Calculated properties

formula	symmetry	system	theory	remark	result
Sc-O bond breaking by H$_2$O$_2$(aq), without O-O scission, in Sc$_2$O$_3$ modeled as a ScCl$_2$(H$_2$O)-OSc(OH)$_2$(H$_2$O) cluster	-	microsolvated by 3 extra waters, 1 mol/L etchant, metal binds the entering ligand first	ωB97M-V/C-PCM//B3LYP-D4	this method missed its lab check; the change with temperature is unreliable; the metal has fewer neighbors than in many solids, so may react far more easily than its film; the metal may hold too few waters; ωB97M-V's barriers on metals are below measured ones; forms with a further bridge, which can be much lower, were left out	log10(k$_{Eyring}$/s⁻¹) per bond at 80 °C with 1 mol/L etchant 4.8
MgZnO$_2$	Pmc2$_1$, no. 26	Ag-on-Zn substitution, ordered structure, atoms exchanged with the bulk elements	r2SCAN with HSE06 band edges	not checked against measurements	E$_{form}$ (E$_F$ at midgap) 4.33 eV; energetically most favorable charge state, Fermi level halfway between VBM and CBM 0.00 e
Si0.5Ge0.5(100)-(2×1), with one H on each dimer atom	-	etch step (*Ge)2(*SiH)Ge• + CHF3(g) → (*Ge)2(*SiH)GeF + CHF2(g) (the dangling bond taking F from CHF3), 1.22 nm² cell	HSE06-D3(BJ)//r2SCAN+rVV10 with a ωB97M-V cluster correction	r2SCAN+rVV10 missed its lab check on barriers; one random arrangement of the alloy; semilocal DFT tends to lower or remove radicals' barriers	intrinsic activation barrier (referenced to the adsorbed reactants) 1.88 eV; energy of the transition state with respect to the infinitely separated reactants 1.71 eV; activation energy of the reverse reaction starting from the adsorbed products 1.17 eV; overall reaction barrier, taken as the greatest climb from any state to a later one on the energy profile including desorption 1.88 eV
homogeneous gas-phase protolytic reaction between TaHCl$_4$ and H$_2$ producing TaH$_2$Cl$_3$ and HCl	-	-	PBE0-D3(BJ)//ωB97X-D3(BJ)	the same calculation in ωB97M-V missed its lab check on activation energies; the saddle lies below the separated products	singlet TS enthalpy relative to isolated reactants (T = 298 K) 126.6 kJ mol⁻¹
reaction NH* + O* → OH* + N* on Al/Cu-terminated θ-CuAl2(101)	-	-	harmonic transition-state theory on r2SCAN+rVV10//rev-vdW-DF2	the same calculation in rev-vdW-DF2 missed its lab check on barriers; the surface itself rearranges; a lower minimum than the products' lies just after the saddle	300 °C reverse rate constant per site at unit coverages, log10(k/s⁻¹) 6.6
Ge(001) 2×1 surface without co-adsorbates	-	reaction CH3* + H* → CH4(g) (recombinative desorption) at the two atoms of one dimer (Ge-CH3 and Sn-H), 2.56 nm² surface cell	HSE06-D3(BJ)//r2SCAN+rVV10	not checked against measurements; the surface rearranged as it relaxed	energy of reaction to the separated products 0.49 eV; reaction energy to the adsorbed products, before desorption 0.26 eV; energy of desorption of the gaseous product 0.23 eV
the gas-phase ligand exchange Ga(CH3)3 + BBr3 → Ga(CH3)2Br + BBr2CH3	-	-	transition-state theory with Eckart tunneling on ωB97M-V//ωB97X-D3(BJ)	not checked against measurements	log₁₀[k$_∞$(100 °C)/(cm³ molec⁻¹ s⁻¹)] -18.1; log₁₀[k$_∞$(200 °C)/(cm³ molec⁻¹ s⁻¹)] -17.4; log₁₀[k$_∞$(300 °C)/(cm³ molec⁻¹ s⁻¹)] -16.9; log₁₀[k$_∞$(400 °C)/(cm³ molec⁻¹ s⁻¹)] -16.6
grain boundary diffusion of Cu along the Σ5 (310)[001] symmetric tilt grain boundary in fcc Ir	-	-	r2SCAN meta-GGA	this method missed its lab check	Q along [001] (formation + migration) 2.33 eV; Q along [1-30] (formation + migration) 2.27 eV; change in diffusion activation energy from bulk to boundary (direction of lowest activation energy) -1.75 eV; activation enthalpy of s·δ·D$_{gb}$ relative to volume diffusion, lowest-energy direction -2.00 eV
Ga-Zn-O in the amorphous phase (Ga:Zn at. ratio 1:1)	-	O atom (bonded to 2 Ga and 2 Zn; to 1 Ga and 2 Zn without the defect; 3.10 Å from the defect) at interstitial H (charge -1; as H on metal; nearest metals Zn at 1.7 Å, Zn at 1.7 Å, Ga at 3.1 Å, Ga at 3.2 Å and Ga at 3.4 Å)	r2SCAN meta-GGA	such values missed their lab check; a learned potential made the glass; usually not the lowest form at this charge	oxygen-17 quadrupolar coupling C_Q -2.86 MHz; quadrupolar asymmetry 0.35
Ge–O scission by HF$_2$⁻(aq) in the Ge(OH)F$_2$-OSiH$_3$ cluster representing the oxide of SiGe	-	3 additional explicit water molecules, 1 M etchant, associative mechanism	r2SCAN-D4/SMD//B3LYP-D4	this method missed its lab check	activation free energy at 25 °C (largest rise from the reactants or any earlier minimum, on or off the pathway) 46.8 kJ mol⁻¹; log10(k$_{Eyring}$/s⁻¹) per bond at 25 °C with 1 mol/L etchant 4.6
CoSi2	Fm-3m	randomly placed Co atoms on Si sites, 2.9 per 100 lattice sites, or 4% of the Si sites, begun with parallel moments	DFT (PBEsol)	-	electronic density of states at the Fermi energy, N(E$_F$) 0.40 states/(eV atom)
polar o-phase (Pca21) ZrO$_2$ (101) film with 5 layers of metal ions and vacuum on both sides	-	polar axis along c, clean surfaces	HSE06 on r2SCAN+rVV10 geometries	not checked against measurements	polymorph energy of the bulk from which the slab was cut, measured from the monoclinic (P21/c) bulk 62.7 meV per cation